Compound  Symmetry  System  Method  Remark  Energy difference ΔE with respect to the Pmm2 ordered configuration [meV per atom]
Pb₂SSe  R-3m  -  LDA  doubtful: it includes the strain energy of another functional's geometry  -13.16
Nb2CN  Pmmm  Pmmm order  r²SCAN  doubtful: it includes the strain energy of another functional's geometry  25.42
GaAlPSb  Pm  -  PET-OMAD-S (machine-learned potential)  -  -1.393
InAl₃P₂As₂  Fmm2  -  PBEsol+D3(BJ)  doubtful: it includes the strain energy of another functional's geometry  -6.449
MgHg2ZnSe4  I-42m  -  LAK  doubtful: it includes the strain energy of another functional's geometry  1.408
Ba₂HfTiO₆  Fm-3m  -  GGA-PBEsol  doubtful: the cells may differ in a second way, such as a distortion that only some of them made, so their differences needn't come from the stated change  -6.521
Sc₂AlInN₄  Pmmm  -  GGA-PBE  doubtful: it includes the strain energy of another functional's geometry  -13.41
Sn3GeO8  Immm  -  SevenNet-l3i5 (machine-learned potential)  -  -6.374
Nb₄CN₃  C2/m  ordered C2/m structure  r²SCAN  doubtful: it includes the strain energy of another functional's geometry  -2.172
Ga₄PAs₃  Pc  -  GGA-PBEsol  -  0.000
cubic double perovskite ScBa₂TaO₆  -  P4/mmm configuration, 100% heteroatomic pairs  PW91  -  -57.41
Mo₂S₃Se  Pmc2₁  -  PBE+D3(BJ)  -  -2.230